Computed values

orthorhombic MnCo2NiPt4 in Fmm2, no. 42; MACE-MPA-0 (machine-learned potential); S-wave velocity of the polycrystalline material 2.168 km s⁻¹; elastic Debye temperature θD 301.9 K
H2CuSe2O6 in P21/c, Al substituting for Cu, 1 in 4; rMS-RPBEl (remark: not the ground state); theoretical max. energy gap near EF 1.098 eV; theoretical energy separation between the highest filled and lowest empty states 0.000 eV